First-principles data

r²SCAN gives Ga3Ir2RhTi3 [P-62m] an intensity reflection coefficient at 450 nm of 54 %, an intensity reflection coefficient at 550 nm of 57 %, an intensity reflection coefficient at 633 nm of 58 % and an intensity reflection coefficient at 650 nm of 58 %. r2SCAN+U gives Co2O7PV [Cm] a width of the fully spin-polarized energy window below the VBM of 0.09 eV and an energy of the other spin channel's band edge above the conduction band minimum of 0.08 eV. r2SCAN+rVV10 predicts that CsInBrCl [R3m] has a conduction-band effective mass of 0.43 m_0. r2SCAN+rVV10 gives Sr4BiAsO [I4mm] a bismuth electric field gradient (V_zz) of -5.83 ×10²¹ V/m², an electric field gradient asymmetry η at the bismuth nucleus of 0.00, an unsigned quadrupole coupling constant (QCC) of Bi of 59.5 MHz, a frequency of the uppermost Bi NQR line of 9.92 MHz, an arsenic electric field gradient (V_zz) of -3.14 ×10²¹ V/m² and an electric field gradient asymmetry η at the arsenic nucleus of 0.00.